Computed values

AgI (space group P-3m1) by r2SCAN+D4 => calculated ΔE (lowest direct gap − fundamental gap, free-standing 1L) 0.00 eV, single-layer E_vac − E_VBM (E_vac − EF for a metal) 5.97 eV, vacuum level difference across the freestanding monolayer 0.00 eV, calculated bandgap difference ΔEg (isolated layer minus bulk crystal) 0.53 eV, isolated-layer net areal moment density m/A 0 μB per nm²
CrV2I6 (space group C2/m) by r2SCAN+U+rVV10 => calculated ΔE (lowest direct gap − fundamental gap, free-standing 1L) 0.05 eV, single-layer E_vac − E_VBM (E_vac − EF for a metal) 5.26 eV, vacuum level difference across the freestanding monolayer 0.00 eV, calculated bandgap difference ΔEg (isolated layer minus bulk crystal) 0.36 eV, isolated-layer net areal moment density m/A 22.8 μB per nm²
matlockite-type BiOI by r2SCAN+rVV10 => calculated ΔE (lowest direct gap − fundamental gap, free-standing 1L) 0.42 eV, single-layer E_vac − E_VBM (E_vac − EF for a metal) 6.59 eV, vacuum level difference across the freestanding monolayer 0.00 eV, calculated bandgap difference ΔEg (isolated layer minus bulk crystal) 0.02 eV, isolated-layer net areal moment density m/A 0 μB per nm²
Pb2TeBr2 (space group R-3m) by vdW-DF-cx => calculated ΔE (lowest direct gap − fundamental gap, free-standing 1L) 0.00 eV, single-layer E_vac − E_VBM (E_vac − EF for a metal) 6.40 eV, vacuum level difference across the freestanding monolayer 0.00 eV, calculated bandgap difference ΔEg (isolated layer minus bulk crystal) 0.19 eV, isolated-layer net areal moment density m/A 0 μB per nm²
YOCl (space group R-3m) by r2SCAN+rVV10 => calculated ΔE (lowest direct gap − fundamental gap, free-standing 1L) 0.34 eV, single-layer E_vac − E_VBM (E_vac − EF for a metal) 8.32 eV, vacuum level difference across the freestanding monolayer 0.00 eV, calculated bandgap difference ΔEg (isolated layer minus bulk crystal) 0.11 eV, isolated-layer net areal moment density m/A 0 μB per nm²
WMo2Se6 (space group P-62m) by r2SCAN+D4 => calculated ΔE (lowest direct gap − fundamental gap, free-standing 1L) 0.00 eV, single-layer E_vac − E_VBM (E_vac − EF for a metal) 5.47 eV, vacuum level difference across the freestanding monolayer 0.00 eV, calculated bandgap difference ΔEg (isolated layer minus bulk crystal) 0.13 eV, isolated-layer net areal moment density m/A 0 μB per nm²
MoO2Br2 (space group Cc) by vdW-DF3-opt2 => calculated ΔE (lowest direct gap − fundamental gap, free-standing 1L) 0.08 eV, single-layer E_vac − E_VBM (E_vac − EF for a metal) 7.02 eV, vacuum level difference across the freestanding monolayer 0.02 eV, calculated bandgap difference ΔEg (isolated layer minus bulk crystal) 0.06 eV, isolated-layer net areal moment density m/A 0 μB per nm²
Be2H(NH2)Br2 (space group C2) by r2SCAN+rVV10 => calculated ΔE (lowest direct gap − fundamental gap, free-standing 1L) 0.04 eV, single-layer E_vac − E_VBM (E_vac − EF for a metal) 7.33 eV, vacuum level difference across the freestanding monolayer 0.92 eV, calculated bandgap difference ΔEg (isolated layer minus bulk crystal) 0.21 eV, isolated-layer net areal moment density m/A 0 μB per nm²
Be2(BH4)F3 (space group P-1) by r2SCAN+rVV10 => calculated ΔE (lowest direct gap − fundamental gap, free-standing 1L) 0.00 eV, single-layer E_vac − E_VBM (E_vac − EF for a metal) 8.79 eV, vacuum level difference across the freestanding monolayer 0.00 eV, calculated bandgap difference ΔEg (isolated layer minus bulk crystal) 0.16 eV, isolated-layer net areal moment density m/A 0 μB per nm²
PbFCl-type CaBrF by rev-vdW-DF2 => calculated ΔE (lowest direct gap − fundamental gap, free-standing 1L) 0.06 eV, single-layer E_vac − E_VBM (E_vac − EF for a metal) 7.66 eV, vacuum level difference across the freestanding monolayer 0.00 eV, calculated bandgap difference ΔEg (isolated layer minus bulk crystal) 0.17 eV, isolated-layer net areal moment density m/A 0 μB per nm²
AlCl2F (space group Immm) by optB86b-vdW => calculated ΔE (lowest direct gap − fundamental gap, free-standing 1L) 0.00 eV, single-layer E_vac − E_VBM (E_vac − EF for a metal) 7.86 eV, vacuum level difference across the freestanding monolayer 0.00 eV, calculated bandgap difference ΔEg (isolated layer minus bulk crystal) 0.08 eV, isolated-layer net areal moment density m/A 0 μB per nm²
ScI3 (space group R-3) by r2SCAN+rVV10 => calculated ΔE (lowest direct gap − fundamental gap, free-standing 1L) 0.17 eV, single-layer E_vac − E_VBM (E_vac − EF for a metal) 6.52 eV, vacuum level difference across the freestanding monolayer 0.00 eV, calculated bandgap difference ΔEg (isolated layer minus bulk crystal) 0.14 eV, isolated-layer net areal moment density m/A 0 μB per nm²
HfMoO4(TeO3) (space group P-1) by r2SCAN+D4 => calculated ΔE (lowest direct gap − fundamental gap, free-standing 1L) 0.06 eV, single-layer E_vac − E_VBM (E_vac − EF for a metal) 7.85 eV, vacuum level difference across the freestanding monolayer 0.00 eV, calculated bandgap difference ΔEg (isolated layer minus bulk crystal) 0.32 eV, isolated-layer net areal moment density m/A 0 μB per nm²
CsNaO (space group R-3m) by rev-vdW-DF2 => calculated ΔE (lowest direct gap − fundamental gap, free-standing 1L) 0.14 eV, single-layer E_vac − E_VBM (E_vac − EF for a metal) 2.31 eV, vacuum level difference across the freestanding monolayer 0.00 eV, calculated bandgap difference ΔEg (isolated layer minus bulk crystal) -0.61 eV, isolated-layer net areal moment density m/A 0 μB per nm²
LuOBr (space group P4/nmm) by r2SCAN+D4 => calculated ΔE (lowest direct gap − fundamental gap, free-standing 1L) 0.00 eV, single-layer E_vac − E_VBM (E_vac − EF for a metal) 7.54 eV, vacuum level difference across the freestanding monolayer 0.00 eV, calculated bandgap difference ΔEg (isolated layer minus bulk crystal) 0.24 eV, isolated-layer net areal moment density m/A 0 μB per nm²
WO2Br2 (space group Cc) by optB86b-vdW => calculated ΔE (lowest direct gap − fundamental gap, free-standing 1L) 0.09 eV, single-layer E_vac − E_VBM (E_vac − EF for a metal) 6.91 eV, vacuum level difference across the freestanding monolayer 0.00 eV, calculated bandgap difference ΔEg (isolated layer minus bulk crystal) -0.05 eV, isolated-layer net areal moment density m/A 0 μB per nm²
VOBr (space group R-3m) by r2SCAN+rVV10 => calculated ΔE (lowest direct gap − fundamental gap, free-standing 1L) 0.14 eV, single-layer E_vac − E_VBM (E_vac − EF for a metal) 5.51 eV, vacuum level difference across the freestanding monolayer 0.00 eV, calculated bandgap difference ΔEg (isolated layer minus bulk crystal) 0.05 eV, isolated-layer net areal moment density m/A 39.3 μB per nm²
AlOF (space group Pmmn), orbitals: Al F O by r2SCAN+D4 => calculated ΔE (lowest direct gap − fundamental gap, free-standing 1L) 0.00 eV, single-layer E_vac − E_VBM (E_vac − EF for a metal) 8.23 eV, vacuum level difference across the freestanding monolayer 0.00 eV, calculated bandgap difference ΔEg (isolated layer minus bulk crystal) 0.21 eV, isolated-layer net areal moment density m/A 0 μB per nm²
FeOCl (space group Pmmn) by r2SCAN+rVV10 => calculated ΔE (lowest direct gap − fundamental gap, free-standing 1L) 0.10 eV, single-layer E_vac − E_VBM (E_vac − EF for a metal) 7.28 eV, vacuum level difference across the freestanding monolayer 0.00 eV, calculated bandgap difference ΔEg (isolated layer minus bulk crystal) 0.02 eV, isolated-layer net areal moment density m/A 0 μB per nm²
Si2O3ClF (space group P3) by r2SCAN+rVV10 => calculated ΔE (lowest direct gap − fundamental gap, free-standing 1L) 0.00 eV, single-layer E_vac − E_VBM (E_vac − EF for a metal) 8.90 eV, vacuum level difference across the freestanding monolayer 0.48 eV, calculated bandgap difference ΔEg (isolated layer minus bulk crystal) 0.52 eV, isolated-layer net areal moment density m/A 0 μB per nm²
TiNI (space group P3m1) by r2SCAN+rVV10 => calculated ΔE (lowest direct gap − fundamental gap, free-standing 1L) 0.71 eV, single-layer E_vac − E_VBM (E_vac − EF for a metal) 4.30 eV, vacuum level difference across the freestanding monolayer 0.56 eV, calculated bandgap difference ΔEg (isolated layer minus bulk crystal) 0.10 eV, isolated-layer net areal moment density m/A 0 μB per nm²
CdI2-type SnSe2 by optB86b-vdW => calculated ΔE (lowest direct gap − fundamental gap, free-standing 1L) 0.35 eV, single-layer E_vac − E_VBM (E_vac − EF for a metal) 6.11 eV, vacuum level difference across the freestanding monolayer 0.00 eV, calculated bandgap difference ΔEg (isolated layer minus bulk crystal) 0.37 eV, isolated-layer net areal moment density m/A 0 μB per nm²
NbSe2Br2 (space group C2/m) by vdW-DF-cx => calculated ΔE (lowest direct gap − fundamental gap, free-standing 1L) 0.02 eV, single-layer E_vac − E_VBM (E_vac − EF for a metal) 5.30 eV, vacuum level difference across the freestanding monolayer 0.00 eV, calculated bandgap difference ΔEg (isolated layer minus bulk crystal) 0.45 eV, isolated-layer net areal moment density m/A 0 μB per nm²
Li(NH3)Cl (space group P21) by optB86b-vdW => calculated ΔE (lowest direct gap − fundamental gap, free-standing 1L) 0.00 eV, single-layer E_vac − E_VBM (E_vac − EF for a metal) 5.72 eV, vacuum level difference across the freestanding monolayer 0.00 eV, calculated bandgap difference ΔEg (isolated layer minus bulk crystal) -0.79 eV, isolated-layer net areal moment density m/A 0 μB per nm²